Task: estimate the SevenNet-0 (machine-learned potential) result for orthorhombic Ga<sub>3</sub>InAs<sub>4</sub> (Amm2, no. 38) (+1.5% biaxial strain in the (001) plane).
Answer: cell volume per atom 25.6 A^3/atom